When P incorporated on the Si sublattice (P$_\text{Si}$) in orthorhombic SiS$_2$ (defect formation energy minimized over growth conditions) is calculated with r2SCAN+rVV10 with HSE06 band edges, the formation energy at the VBM for charge state +1 is -0.78 eV, the formation energy at the VBM for charge state 0 is 1.26 eV and the formation energy at the VBM for charge state -1 is 3.63 eV. When F incorporated on the O sublattice (F$_\text{O}$) in dolomite-type BaTi(BO$_3$)$_2$ (defect formation energy minimized over growth conditions) is calculated with r2SCAN with HSE06 band edges (remark: further charges may be stable; The perfect crystal gains by a distortion that a defect or a carrier set off in another calculation, so it is probably unstable at 0 K, and these numbers are for the undistorted form), the formation energy with the Fermi level at midgap is -0.22 eV. We ran r²SCAN on a dilute Al solute in antiperovskite Mn3CuN (Pm-3m) (remark: it replaces Cu; with a chemical potential of 0.0 eV for the replaced atom) and found that its solution enthalpy referenced to the pure solute element is -0.42 eV. We ran r²SCAN on a single tin impurity atom in cubic FeIr$_3$ (Pm$\bar{3}$m) (remark: it replaces Ir) and found that its enthalpy of solution at saturation is 0.79 eV and its volume difference relative to the pure host is 5.8 Å³ per solute atom. We ran r2SCAN+rVV10 on a (010)-oriented orthorhombic SiSeS surface (Ima2) (Se termination above S, from the bulk band edges) and found that its ionisation energy is 6.13 eV. When a pair made of Y incorporated on the Ti sublattice and F incorporated on the O sublattice (Y$_\text{Ti}$–F$_\text{O}$) in anatase TiO$_2$ (I4$_1$/amd) is calculated with HSE, the net spin moment at charge +1 is 1 μB and the net spin moment at charge 0 is 0 μB. We ran r²SCAN on a single cobalt impurity atom in K2NiF4-type Sr$_2$RuO$_4$ (remark: it replaces Ru) and found that its enthalpy of solution at saturation is 0.07 eV, its volume difference relative to the pure host is 0.0 Å³ per solute atom and its impurity magnetic moment is 2.7 μB. When a Se vacancy (V$_\text{Se}$) in orthorhombic Cu$_2$MgSiSe$_2$S$_2$ (Fmm2) is calculated with r2SCAN with HSE06 band edges, the ZPL (e⁻ capture at q = +2) is 1.69 eV, the reorganization energy for electron capture by the q = +2 defect is 0.32 eV, the average phonon energy ⟨ħω⟩ for electron trapping at a defect of charge +2 is 32 meV, the HR factor S, lower limit (e⁻ capture, charge state +2) is 10.2, the classical barrier height E$_b$ for radiationless electron capture at defect charge +2 is 1.45 eV and the emission peak energy for radiative electron capture in charge state +2 is 1.37 eV. We ran r2SCAN+rVV10 with HSE06 band edges on an O vacancy (V$_\text{O}$) in triclinic Bi$_2$S$_6$O$_{21}$ (P$\bar{1}$) (lattice site 2i, frac. coords [0.27, 0.72, 0.44]) (remark: further charges may be stable) and found that its transition level (2+/0) above E$_v$ is 1.82 eV and its transition level (2+/0) below E$_c$ is 4.20 eV. We ran r2SCAN with HSE06 band edges on an O interstitial (O$_\text{i}$) in rhombohedral Rb$_2$Cd(SeO$_3$)$_2$ (R$\bar{3}$m) (remark: further charges may be stable) and found that its number of unpaired electrons in the 0 charge state is 0.00, its number of unpaired electrons in the -1 charge state is 1 and its number of unpaired electrons in the -2 charge state is 0.00. When a neutral Ga vacancy (V$_\text{Ga}$) in hexagonal Hf$_2$GaC (P6$_3$/mmc) (Ga-rich limit) is calculated with r²SCAN, the defect formation energy (no ionic relaxation) is 3.05 eV. We ran r²SCAN on a (001)-oriented monoclinic MgIrP surface (P2$_1$/c) (P termination above Mg) and found that its average surface stress (f$_{xx}$ + f$_{yy}$)/2 (positive in tension) is 2.1 N/m.